r2SCAN+rVV10 run on C₆H₄CuN₅ in No. 2, (011)-oriented surface, terminated by half a layer of H over H finished: γ_surf = 0.12 J/m^2
r2SCAN run on tetragonal zinc diphosphide, (101)-oriented surface, terminated by ZnP over P finished: γ_surf = 0.96 J/m^2
r2SCAN run on rankinite (tricalcium disilicate), (010)-oriented surface, terminated by Ca over Ca, Ca and 3 O finished: γ_surf = 0.93 J/m^2
r2SCAN run on Ta-Pd compound Ta₃Pd₂ in No. 139, (103)-oriented surface, terminated by half a layer of Ta over Ta and Pd finished: γ_surf = 2.62 J/m^2